We ran DFT-r2SCAN on La4O2Se3 (C2/m) and found that its width of hyperbolic range is 0.27 eV and its mean interband ε2 from 800 to 2500 nm is 10.
We ran DFT-r2SCAN on La2ScPt4Ga3 (P-4m2) and found that its width of hyperbolic range is 0.00 eV and its mean interband ε2 from 800 to 2500 nm is 40.
We ran DFT-r2SCAN on ruthenium gallium germanide (Ru3Ga2Ge) (#65) and found that its width of hyperbolic range is 0.00 eV and its mean interband ε2 from 800 to 2500 nm is 8.2.
We ran r2SCAN+rVV10 on rhodium telluride (RhTe5) (#65) and found that its width of hyperbolic range is 0.42 eV and its mean interband ε2 from 800 to 2500 nm is 49.
When the Y-Pd-Pt compound Y4Pd3Pt (#6) is calculated with DFT-r2SCAN, the width of hyperbolic range is 0.00 eV and the mean interband ε2 from 800 to 2500 nm is 34.
When the Ba-Ag-Zn compound Ba2AgZn5 (#63) is calculated with DFT-r2SCAN, the width of hyperbolic range is 0.00 eV and the mean interband ε2 from 800 to 2500 nm is 53.
We ran DFT-r2SCAN on NaCdIn2 (Cmcm) and found that its width of hyperbolic range is 0.00 eV and its mean interband ε2 from 800 to 2500 nm is 41.
We ran DFT-r2SCAN on MgPdInSn (P3m1) and found that its width of hyperbolic range is 0.00 eV and its mean interband ε2 from 800 to 2500 nm is 18.
When the Sr-Mg-Ag-Zn compound Sr2MgAg4Zn3 (#115) is calculated with DFT-r2SCAN, the width of hyperbolic range is 0.00 eV and the mean interband ε2 from 800 to 2500 nm is 41.
When the Ba-Au-Al compound Ba4Au3Al (#25) is calculated with DFT-r2SCAN, the width of hyperbolic range is 0.00 eV and the mean interband ε2 from 800 to 2500 nm is 26.
When holmium iron germanide (HoFe2Ge2) (#139) is calculated with DFT-r2SCAN, the width of hyperbolic range is 0.00 eV and the mean interband ε2 from 800 to 2500 nm is 26.
When platinum aluminum silicide (Pt2AlSi) (#11) is calculated with DFT-r2SCAN, the width of hyperbolic range is 0.80 eV and the mean interband ε2 from 800 to 2500 nm is 20.
We ran DFT-r2SCAN on calcium platinum aluminum silicide (Ca2Pt3Al4Si) (#115) and found that its width of hyperbolic range is 0.00 eV and its mean interband ε2 from 800 to 2500 nm is 37.
We ran DFT-r2SCAN on SrNi4Ga6 (P-6m2) and found that its width of hyperbolic range is 0.00 eV and its mean interband ε2 from 800 to 2500 nm is 50.
We ran r2SCAN+rVV10 on palladium diselenide (#166) and found that its width of hyperbolic range is 0.00 eV and its mean interband ε2 from 800 to 2500 nm is 18.
When Ca2Ni4AlSi3 (P-4m2) is calculated with DFT-r2SCAN, the width of hyperbolic range is 0.00 eV and the mean interband ε2 from 800 to 2500 nm is 37.